First-principles data

formula; case; functional; remark; shortest Ru–Al bond [angstrom]; maximum Ru–Al bond length [angstrom]; lower end of the Ru–Ru bond-length range [angstrom]; upper end of the Ru–Ru bond-length range [angstrom]; bond length between surface Ru and adsorbate Cl [angstrom]; bond length between surface Ru and adsorbate Al [angstrom]
clean RuAl(110); "surface Ru atom (bonded to 6 Al and 4 Ru, and to Cl and Al of the adsorbate; 0.1 Å above the adsorbate-free surface's top heavy atom) beside reacted AlMeCl2 (split into CH3AlCl (on Ru) and Cl (on Al and Ru)), adsorbed at a surface density of 1.00 × 10¹⁴ per cm²"; r2SCAN+rVV10; other products may be lower; 2.55; 2.69; 2.93; 3.14; 2.50; 2.65